Within r2SCAN, LiV4C4 (I4/mmm, no. 139) is found to have a density of 4.84 g/cm^3, an energy relative to competing phases of 69 meV/atom, a cohesive energy of 6.12 eV/atom and a total density of states (TDOS) at EF of 0.42 per eV per atom.
Within r2SCAN+rVV10, Ba4Bi2Te (I-42d) is found to have a density of 6.20 g/cm^3, an energy relative to competing phases of -44 meV/atom and a cohesive energy of 3.85 eV/atom.
Within r2SCAN, Mn7Ge4 (P6_3/mmc, no. 194) is found to have a density of 6.95 g/cm^3, an energy relative to competing phases of 57 meV/atom, a cohesive energy of 3.60 eV/atom and a total density of states (TDOS) at EF of 0.57 per eV per atom.
Within r2SCAN, Hf4PbC3Bi (P2/m) is found to have a density of 11.89 g/cm^3, an energy relative to competing phases of 10 meV/atom, a cohesive energy of 6.76 eV/atom and a total density of states (TDOS) at EF of 0.16 per eV per atom.
Nb3I6F (Cmce, no. 64) was studied in r2SCAN+rVV10, where its density equals 5.19 g/cm^3 and its cohesive energy equals 3.90 eV/atom.
Nd6ScMg22 (R3m, no. 160) was studied in r2SCAN, where its density equals 3.19 g/cm^3, its energy relative to competing phases equals 45 meV/atom and its total density of states (TDOS) at EF equals 0.68 per eV per atom.
Ti4PdZn (P4/mmm) was studied in r2SCAN+rVV10, where its density equals 6.35 g/cm^3, its energy relative to competing phases equals -5 meV/atom, its cohesive energy equals 4.62 eV/atom and its total density of states (TDOS) at EF equals 0.70 per eV per atom.
Within r2SCAN+U, Ca3Mn2Si4O14 (C2/c) is found to have a density of 3.46 g/cm^3 and an energy relative to competing phases of 7 meV/atom.
LiGdHg22Cd8S32 (P-42m, no. 111) was studied in r2SCAN+rVV10, where its density equals 6.64 g/cm^3, its energy relative to competing phases equals 53 meV/atom and its cohesive energy equals 2.49 eV/atom.
Ta15W48Cu (Im-3m) (no spin) was studied in r2SCAN, where its density equals 18.54 g/cm^3, its cohesive energy equals 7.96 eV/atom and its total density of states (TDOS) at EF equals 0.431 per eV per atom.
Ba2YPd3 (Cmcm, no. 63) was studied in r2SCAN, where its density equals 6.75 g/cm^3, its energy relative to competing phases equals 47 meV/atom, its cohesive energy equals 4.07 eV/atom and its total density of states (TDOS) at EF equals 0.57 per eV per atom.
La12Ru36Si23B (P-6m2, no. 187) was studied in r2SCAN, where its density equals 8.31 g/cm^3, its energy relative to competing phases equals 97 meV/atom, its cohesive energy equals 6.06 eV/atom and its total density of states (TDOS) at EF equals 0.26 per eV per atom.
Within r2SCAN, Cs12LiAg5BiTa5Te24 (F222, no. 22) is found to have a density of 5.15 g/cm^3, an energy relative to competing phases of 13 meV/atom and a cohesive energy of 3.33 eV/atom.
Pb3TaF11 (Cmcm) was studied in r2SCAN+rVV10, where its density equals 8.59 g/cm^3 and its cohesive energy equals 4.79 eV/atom.
Within r2SCAN, Fe2P-type Pt2Ge is found to have a density of 16.55 g/cm^3, an energy relative to competing phases of 69 meV/atom, a cohesive energy of 5.44 eV/atom and a total density of states (TDOS) at EF of 0.19 per eV per atom.
KZn7Pd7AuF48 (R3) was studied in r2SCAN0, where its density equals 4.92 g/cm^3 and its energy relative to competing phases equals 40 meV/atom.